DFT results

rev-vdW-DF2 run on (2×1) reconstruction of clean Si(001), band of the wag of BH2 bonded to C and Si (one mode per cell) at the reacting site after the step BH3(g) → BH2* + H* (at the two atoms of one dimer (bare Si and bare C)), cell area 2.4 nm² (remark: not checked against measurements; the product may have lower forms) finished: infrared intensity per cell for polarization perpendicular to the surface = 2.0 km/mol
detailed balance with unit sticking on optB88-vdW//rev-vdW-DF2 run on SiBr₂/MoSi₂(110) (tetragonal phase, Mo/Si-terminated) (remark: the same calculation in rev-vdW-DF2 missed its lab check on binding energies; some starts fell apart, so it may be short-lived) finished: log10 k_des (s⁻¹) at 200 °C = -14.0, log10 k_des (s⁻¹) at 300 °C = -8.6, log10 k_des (s⁻¹) at 400 °C = -4.9
transition-state theory with Eckart tunneling on PBE0-D3(BJ)//ωB97X-D3(BJ) run on the gas-phase protolysis TiBr4 + CH3CH2OH → Ti(CH3CH2O)Br3 + HBr (remark: the same calculation in ωB97M-V missed its lab check on rates) finished: log₁₀[k∞(100 °C)/(cm³ molec⁻¹ s⁻¹)] = -15.8, log₁₀[k∞(200 °C)/(cm³ molec⁻¹ s⁻¹)] = -15.5, log₁₀[k∞(300 °C)/(cm³ molec⁻¹ s⁻¹)] = -15.3, log₁₀[k∞(400 °C)/(cm³ molec⁻¹ s⁻¹)] = -15.1
r2SCAN molecular dynamics run on amorphous HfO₂ with 6.7 OH per nm², then with OH replaced by Cl at 6.7 per nm², recoil ejection of HfCl from the surface, outward-normal kick to the whole HfCl group incl. shared ligands, 3 Hf-O, 3 Hf-Cl and 1 Cl-Hf bonds to the surface, Hf 3.66 Å below the highest atom, 1.19 nm² cell, 0 K (remark: not checked against measurements; may be off, as the trajectory didn't conserve energy well; a learned potential made the glass) finished: estimated outward kinetic energy Ek retained by HfCl₄ after ejection by a recoil of 15.38 eV = 0.62 eV
r2SCAN+rVV10 run on hydroxylated anatase TiO₂ (001) facet with 4.7 singly coordinated OH groups per nm², surface O atom (bonded to 2 Ti, and to Zr of the adsorbate; 1.3 Å below the adsorbate-free surface's top heavy atom; one of 2 alike) beside the adsorbed product of the step O-H* + Zr(NMe2)4 → O-Zr(NMe2)3* + HNMe2, at a coverage of 0.78/nm² (remark: the real surface's full reconstruction is left out; the product may have lower forms) finished: smallest bond length d(O–Ti) = 1.83 Å, longest O–Ti bond length = 2.00 Å, interatomic distance of the O-Zr bond (substrate to adsorbate) = 2.29 Å
LAK on r2SCAN+rVV10 geometries run on 2H-MoS2 (P63/mmc) with Ti on 12.5% of the Mo sites (2.3×10²¹ cm⁻³), bulk layered crystal, periodic array of neutral dopants, at the undoped r2SCAN+rVV10 lattice, no spin-orbit coupling (remark: not checked against measurements) finished: Fermi level position below the valence band maximum of the undoped host at the same hole concentration with a jellium background = 0.898 eV
r²SCAN run on Ta5N6 [P63/mcm], Nb on Ta's site, the lowest of the inequivalent sites (remark: not checked against measurements; the ideal crystal is unstable in this method) finished: heat of solution of niobium (references: bulk Nb and bulk Ta) = -0.09 eV
RPBE ΔSCF on r2SCAN+rVV10 geometries run on adsorbate-free Ru(0001), C atom (bonded to H and 2 C, and to Ru of the surface; one of 4 alike) of intact adsorbed benzotriazole, at a coverage of 0.99/nm² (remark: not checked against measurements) finished: core-level C 1s binding-energy shift (relative to C bonded to H and 2 C in gaseous benzotriazole, a mean over 4 such atoms, after adding the adsorbate-free surface's work function) = -1.32 eV
HISS run on Zn_Hf point defect close to the interface of amorphous HfO₂ on amorphous In₃GaZn₂O₈, site in the amorphous In₃GaZn₂O₈ film, 0.1 Å off interface 1, CN = 6 (O) (remark: one site in one model; a metastable level in HSE06; the same calculation in HSE06 missed its lab check) finished: (-1/-2) charge transition level above the VBM of amorphous In₃GaZn₂O₈ = 1.43 eV
r²SCAN run on amorphous InZnO_x (In/Zn = 1/2), Zn atom (bonded to 4 O; 2.43 Å from the defect) at interstitial H (charge -1; as a hydroxyl; nearest metals Zn at 2.3 Å, Zn at 2.4 Å, In at 2.8 Å, Zn at 3.0 Å and In at 3.0 Å) (remark: not checked against measurements; a learned potential made the glass; it may ionize in a larger cell; metals trap two of the electrons, and in HSE06 such forms are almost never as stable as charge +1; without the cell's charged background, about 0.2 eV higher per unit of positive charge; with the core hole its sign may differ) finished: Zn 1s XPS binding energy shift (initial-state approximation) referenced to the mean of all Zn sites in the defect-free film = -0.06 eV, Zn 1s binding energy shift in the initial-state approximation, relative to the same atom without the defect = 0.20 eV
HSE06 at r2SCAN's lattice run on ZB gallium monoarsenide, Si_As–Te_As center, charge 0, Cs symmetry, local vibrational mode: the highest of 3 finished: harmonic mode frequency ω (64-site supercell, Brillouin zone sampled at one point) = 413 cm^-1
PBEsol ΔSCF on HSE06 geometries run on orthorhombic Hf₀.₅Zr₀.₅O₂(100) film on an amorphous SiO₂ substrate, Hf atom (bonded to 6 O at 2.00 to 2.19 Å; 2.4 Å from the defect's centre; 3.4 Å into the orthorhombic Hf0.5Zr0.5O2 from the interface) at an O vacancy (charge +2; 4.5 Å into the orthorhombic Hf0.5Zr0.5O2 from the interface) in a stack (remark: atoms' shifts narrowly missed their lab check; one small model of the interface; the alloy is an ordered stand-in; the frozen core made Hf's shifts 21% too large in test molecules) finished: ΔEB(Hf 4f) relative to the mean defect-free o-Hf₀.₅Zr₀.₅O₂ line = 0.14 eV, initial-state contribution to the Hf 4f core-level shift, referenced to the mean line in defect-free orthorhombic Hf₀.₅Zr₀.₅O₂ = 0.09 eV, core-hole screening contribution to the Hf 4f BE shift, referenced to the average over interior sites of defect-free o-Hf₀.₅Zr₀.₅O₂ = 0.05 eV